Calculated properties

Q: What does DFT-PBEsol give for CsRbCa₂Bi₂ [P4mm] (remark: doubtful)?
A: The orientationally averaged electronic relative permittivity ε_r,∞ is 7.112, the average lattice thermal conductivity at 300 K is 1.094 W m⁻¹ K⁻¹, the phonon thermal conductivity κ_ph in the plane normal to c at 300 K is 1.363 W m⁻¹ K⁻¹, the c-axis component of the lattice thermal conductivity tensor at 300 K is 0.557 W m⁻¹ K⁻¹, the isotopically pure lattice thermal conductivity κ_pure at 300 K, averaged over x, y and z is 1.118 W m⁻¹ K⁻¹ and the directionally averaged long-wavelength refractive index is 2.667.

Task: estimate the DFT (r2SCAN) result for Zn₂InPN₄ [Pmn2₁].
Answer: orientationally averaged electronic relative permittivity ε_r,∞ 5.419 and directionally averaged long-wavelength refractive index 2.328

Task: estimate the DFT (LDA) result for CaHfF6 [Fm-3m].
Answer: orientationally averaged electronic relative permittivity ε_r,∞ 1.962, directionally averaged long-wavelength refractive index 1.401 and linear birefringence (e-ray index minus o-ray index) 0.000

Q: What does DFT-PBEsol give for SrSiAs₂ [I4̄2d] (remark: doubtful)?
A: The orientationally averaged electronic relative permittivity ε_r,∞ is 11.68 and the directionally averaged long-wavelength refractive index is 3.417.

Task: estimate the DFT-PBEsol result for Ba₂H₃Br [P3̄m1].
Answer: orientationally averaged electronic relative permittivity ε_r,∞ 4.563, directionally averaged long-wavelength refractive index 2.136 and linear birefringence (e-ray index minus o-ray index) -0.121

Task: estimate the DFT (LDA) result for Na2MgHgF6 [R3].
Answer: orientationally averaged electronic relative permittivity ε_r,∞ 2.359, directionally averaged long-wavelength refractive index 1.536, linear birefringence (e-ray index minus o-ray index) -0.005 and frequency of the lowest Γ-point optical mode (negative values denote imaginary frequencies) 108.9 cm-1

Task: estimate the AM05 result for CsSbTeO₆ [P312].
Answer: orientationally averaged electronic relative permittivity ε_r,∞ 2.987, directionally averaged long-wavelength refractive index 1.728 and linear birefringence (e-ray index minus o-ray index) -0.207

Task: estimate the DFT (r2SCAN) result for TlLiMg₃O₄ [Cm].
Answer: orientationally averaged electronic relative permittivity ε_r,∞ 4.134 and directionally averaged long-wavelength refractive index 2.033

Q: What does DFT (r2SCAN) give for CsRbCaBrI3 [Imm2] (on the lattice of CsRbCaClI3)?
A: The orientationally averaged electronic relative permittivity ε_r,∞ is 2.961 and the directionally averaged long-wavelength refractive index is 1.721.

Q: What does DFT (LDA) give for LiMgH₃ [R3c]?
A: The orientationally averaged electronic relative permittivity ε_r,∞ is 4.214, the directionally averaged long-wavelength refractive index is 2.053 and the linear birefringence (e-ray index minus o-ray index) is 0.016.

Task: estimate the EV93 result for Zn₃Al₂S₅Se [R3].
Answer: orientationally averaged electronic relative permittivity ε_r,∞ 5.017, directionally averaged long-wavelength refractive index 2.240 and linear birefringence (e-ray index minus o-ray index) 0.013

Q: What does DFT (r2SCAN) give for RbSc₂Cl₇ [Cmmm] (under biaxial strain of -3% in the (001) plane)?
A: The orientationally averaged electronic relative permittivity ε_r,∞ is 3.533 and the directionally averaged long-wavelength refractive index is 1.880.

Q: What does r2SCAN+D4 give for LiSb3O4F2 [Amm2]?
A: The orientationally averaged electronic relative permittivity ε_r,∞ is 3.863 and the directionally averaged long-wavelength refractive index is 1.966.

Task: estimate the r2SCAN+D3(BJ)-ATM result for Be₂Zn₃S₄Se [I4̄m2] (+2.4% [100]/[001] shear strain).
Answer: orientationally averaged electronic relative permittivity ε_r,∞ 5.375 and directionally averaged long-wavelength refractive index 2.318

Task: estimate the r2SCAN+D4 result for AuS₂Br [C222₁] (remark: doubtful).
Answer: orientationally averaged electronic relative permittivity ε_r,∞ 7.658 and directionally averaged long-wavelength refractive index 2.767

Q: What does r2SCAN+D4 give for Cs₃Bi₃SeS₅ [Cm]?
A: The orientationally averaged electronic relative permittivity ε_r,∞ is 7.122 and the directionally averaged long-wavelength refractive index is 2.669.